Simulation summary

cubic CoPt7 (Fm-3m)
functional: r²SCAN+SOC
remark: doubtful: the run may have ended in a false, metastable or unconverged electronic or spin state
density of states N(E) averaged over approximately EF ± 0.2 eV: 1.250 states/eV per atom
highest spin moment of any atom: 2.262 μ_B
largest absolute orbital contribution to an atom's magnetic moment: 0.069 μ_B

corundum-type V2O3 (R-3c)
functional: DFT (PBEsol)
density of states N(E) averaged over approximately EF ± 0.2 eV: 0.305 states/eV per atom
near-EF spin polarization: 22.94 %
highest spin moment of any atom: 1.013 μ_B
experimental value: ordered moment 1.2 μB (for V)

V4GaGeC2 (P-6m2)
functional: LAK
density of states N(E) averaged over approximately EF ± 0.2 eV: 0.476 states/eV per atom

A15 AuV3, +1% [001] uniaxial strain, lateral dimensions fixed
functional: DFT (PBEsol)
density of states N(E) averaged over approximately EF ± 0.2 eV: 1.773 states/eV per atom
E(ε) − E(0): 1.462 meV per atom
uniaxial normal stress (compression negative): 3.591 GPa

tetragonal AuBaGeZn2 (I4mm)
functional: DFT (r2SCAN)
density of states N(E) averaged over approximately EF ± 0.2 eV: 0.333 states/eV per atom
shear modulus (VRH average): 30.83 GPa
Hill Young's modulus EH: 79.92 GPa
C11: 115.9 GPa
C12: 27.58 GPa
C13: 53.03 GPa

cubic CuDyPb (F-43m)
functional: PBEsol+U
density of states N(E) averaged over approximately EF ± 0.2 eV: 2.613 states/eV per atom
average electron speed at the Fermi level: 0.472 10⁵ m/s
near-EF spin polarization: -94.09 %
highest spin moment of any atom: 4.814 μ_B

Al
functional: MS2
density of states N(E) averaged over approximately EF ± 0.2 eV: 0.386 states/eV per atom
average electron speed at the Fermi level: 15.04 10⁵ m/s

ScV2 (P6/mmm), +3% biaxial strain in the (0001) plane, other dimensions held
functional: rSCAN
density of states N(E) averaged over approximately EF ± 0.2 eV: 0.831 states/eV per atom
average electron speed at the Fermi level: 3.103 10⁵ m/s
E(ε) − E(0): 26.98 meV per atom
average in-plane stress (tensile positive): 8.297 GPa

hexagonal AlIrLu (P-62m), keeping the UIrAl lattice
functional: DFT (PBEsol)
density of states N(E) averaged over approximately EF ± 0.2 eV: 0.726 states/eV per atom

monoclinic CoGe4Pt3 (Pm)
functional: OFR2
density of states N(E) averaged over approximately EF ± 0.2 eV: 0.340 states/eV per atom

trigonal GeSc2Se (P3m1), keeping the Sc2GeTe lattice
functional: OFR2
density of states N(E) averaged over approximately EF ± 0.2 eV: 0.540 states/eV per atom

cubic Nb3Ru (Pm-3n), +0.5% strain applied along the [111] axis
functional: DFT (PBEsol)
density of states N(E) averaged over approximately EF ± 0.2 eV: 0.726 states/eV per atom
E(ε) − E(0): 0.210 meV per atom
uniaxial normal stress (compression negative): 0.806 GPa

L10 AlTi, +1.5% [110]/[001] shear strain
functional: LDA (VWN)
density of states N(E) averaged over approximately EF ± 0.2 eV: 0.939 states/eV per atom
average electron speed at the Fermi level: 3.585 10⁵ m/s

SrZn6 (P4/mmm)
functional: AM05
density of states N(E) averaged over approximately EF ± 0.2 eV: 0.503 states/eV per atom

monoclinic Ca5Cd (C2/m)
functional: HSEsol
remark: doubtful: it relaxed to a cell whose proportions differ from the given one's by over 8%
density of states N(E) averaged over approximately EF ± 0.2 eV: 0.770 states/eV per atom

Mn2NiSn3 (Cmmm)
functional: PBEsol+SOC
density of states N(E) averaged over approximately EF ± 0.2 eV: 0.903 states/eV per atom
highest spin moment of any atom: 2.677 μ_B
largest absolute orbital contribution to an atom's magnetic moment: 0.044 μ_B